DFT results

MoVF6Cl2 (space group Fm-3m, no. 225) by PBE (remark: not the ground state) -> lattice parameter a 8.163 angstrom, density ρ 4.051 g/cc, mean nearest-neighbor separation 2.169 angstrom
ZrW2TiSi4 (zirconium tungsten titanium silicide) (space group Pmm2, no. 25), at a pressure of 16 GPa by r2SCAN -> N(E) within ~0.2 eV of EF 0.326 states/eV per atom
Zr4HgGeC2 (space group P-6m2, no. 187) by PBEsol -> N(E) within ~0.2 eV of EF 0.479 states/eV per atom
FeAl2B6 (iron aluminum boride) (space group R-3m, no. 166) by optB88-vdW -> net magnetic moment μ 0.22 Bohr magnetons per atom
WSTe, ultrathin sheet by PBEsol (remark: doubtful) -> valence band maximum below the vacuum level 4.43 eV
TaVN2 (tantalum vanadium nitride) (space group P3m1, no. 156), -3% biaxial strain parallel to (0001) by LDA -> N(E) within ~0.2 eV of EF 0.342 states/eV per atom, mean magnitude of the group velocity on the Fermi surface 2.326 10⁵ m/s
Zr2Ta5C7 (zirconium tantalum carbide) (space group C2/m, no. 12), +1.6% [001] uniaxial strain by MACE-MPA-0 (machine-learned potential) -> cell volume per atom 11.7 Å^3/atom
intermetallic NbMoNi6 (space group P-6m2, no. 187) by MACE-MPA-0 (machine-learned potential) -> cell volume per atom 12.2 Å^3/atom
W2V2Se3Te5 (space group P3m1, no. 156), collinear AFM, moments changing sign from one (0001) plane to the next by PBEsol -> net magnetic moment μ 0.00 Bohr magnetons per atom
manganese diiodide (MnI2) (space group C2/m, no. 12), +3.6% [010] uniaxial strain by PBEsol -> largest on-site spin moment 4.364 μ_B [measured: unstrained MnI2 (hexagonal, P-3m1): ordered moment 4.6 μB (for Mn, neutron diffraction)]
Na4Br3Cl (space group Pm-3m), at 1.5 GPa by HSE06 -> calculated VBM–CBM gap 5.71 eV
lutetium orthoaluminate (LuAlO3) (space group R-3c, no. 167) by PBEsol -> ΔEf -3.37 eV atom⁻¹